[r2SCAN+rVV10] At₃CsV [#194]: mean atoms-in-molecules (AIM) charge on Cs = 0.82 e, mean atoms-in-molecules (AIM) charge on V = 1.10 e, mean atoms-in-molecules (AIM) charge on At = -0.64 e
[r2SCAN+rVV10] Ba8SrSb6 [R-3]: mean atoms-in-molecules (AIM) charge on Ba = 1.25 e, mean atoms-in-molecules (AIM) charge on Sr = 1.41 e, mean atoms-in-molecules (AIM) charge on Sb = -1.91 e
[r2SCAN+U+rVV10] Cl₆Co₂CsCu [#15]: mean atoms-in-molecules (AIM) charge on Cs = 0.88 e, mean atoms-in-molecules (AIM) charge on Cu = 0.68 e, mean atoms-in-molecules (AIM) charge on Co = 1.23 e, mean atoms-in-molecules (AIM) charge on Cl = -0.67 e
[r2SCAN] InPt₂Sc [#123]: mean atoms-in-molecules (AIM) charge on Sc = 1.70 e, mean atoms-in-molecules (AIM) charge on Pt = -1.20 e, mean atoms-in-molecules (AIM) charge on In = 0.70 e
[r2SCAN+rVV10] CCa₂I₂N₂ [#12]: mean atoms-in-molecules (AIM) charge on Ca = 1.57 e, mean atoms-in-molecules (AIM) charge on C = 1.73 e, mean atoms-in-molecules (AIM) charge on N = -1.68 e, mean atoms-in-molecules (AIM) charge on I = -0.76 e
[r2SCAN+rVV10] Ce₂K₃ScSe₆ [#12]: mean atoms-in-molecules (AIM) charge on K = 0.80 e, mean atoms-in-molecules (AIM) charge on Ce = 1.81 e, mean atoms-in-molecules (AIM) charge on Sc = 1.84 e, mean atoms-in-molecules (AIM) charge on Se = -1.31 e
[r2SCAN] La2CdPtO6 [P21/c]: mean atoms-in-molecules (AIM) charge on La = 2.16 e, mean atoms-in-molecules (AIM) charge on Cd = 1.30 e, mean atoms-in-molecules (AIM) charge on Pt = 1.55 e, mean atoms-in-molecules (AIM) charge on O = -1.20 e
[r2SCAN+rVV10] NSSn₂Sr₆ [#225]: mean atoms-in-molecules (AIM) charge on Sr = 1.35 e, mean atoms-in-molecules (AIM) charge on Sn = -2.24 e, mean atoms-in-molecules (AIM) charge on N = -2.03 e, mean atoms-in-molecules (AIM) charge on S = -1.59 e
[r2SCAN] Bi2CdHfO6 [R3]: mean atoms-in-molecules (AIM) charge on Bi = 1.93 e, mean atoms-in-molecules (AIM) charge on Cd = 1.32 e, mean atoms-in-molecules (AIM) charge on Hf = 2.65 e, mean atoms-in-molecules (AIM) charge on O = -1.31 e
[r2SCAN+rVV10] C₁₂H₁₉BiCl₂N₂ [#2]: mean atoms-in-molecules (AIM) charge on N = -1.10 e, mean atoms-in-molecules (AIM) charge on H = 0.04 e, mean atoms-in-molecules (AIM) charge on C = 0.10 e, mean atoms-in-molecules (AIM) charge on Bi = 1.55 e, mean atoms-in-molecules (AIM) charge on Cl = -0.70 e
[r2SCAN] As₄MgNi₆ [#187]: mean atoms-in-molecules (AIM) charge on Mg = 1.66 e, mean atoms-in-molecules (AIM) charge on Ni = 0.09 e, mean atoms-in-molecules (AIM) charge on As = -0.54 e
[r2SCAN+rVV10] C₁₂H₃₂Br₂NiO₄S₆ [#2]: mean atoms-in-molecules (AIM) charge on Ni = 0.78 e, mean atoms-in-molecules (AIM) charge on H = 0.21 e, mean atoms-in-molecules (AIM) charge on C = -0.10 e, mean atoms-in-molecules (AIM) charge on O = -1.24 e, mean atoms-in-molecules (AIM) charge on S = 0.00 e, mean atoms-in-molecules (AIM) charge on Br = -0.73 e
[r2SCAN+rVV10] C₂₁H₃₄O₄SSi [#1]: mean atoms-in-molecules (AIM) charge on H = 0.04 e, mean atoms-in-molecules (AIM) charge on Si = 3.01 e, mean atoms-in-molecules (AIM) charge on C = -0.08 e, mean atoms-in-molecules (AIM) charge on O = -1.33 e, mean atoms-in-molecules (AIM) charge on S = 2.58 e
[r2SCAN+U+rVV10] Br₈Tl₂V₃ [#12]: mean atoms-in-molecules (AIM) charge on Tl = 0.71 e, mean atoms-in-molecules (AIM) charge on V = 1.35 e, mean atoms-in-molecules (AIM) charge on Br = -0.69 e
[r2SCAN] AlGa₄In [#12]: mean atoms-in-molecules (AIM) charge on In = 0.31 e, mean atoms-in-molecules (AIM) charge on Ga = -0.28 e, mean atoms-in-molecules (AIM) charge on Al = 0.81 e
[r2SCAN] melilite-type Be₂GeLa₂O₇: mean atoms-in-molecules (AIM) charge on La = 2.20 e, mean atoms-in-molecules (AIM) charge on Be = 1.76 e, mean atoms-in-molecules (AIM) charge on Ge = 2.47 e, mean atoms-in-molecules (AIM) charge on O = -1.48 e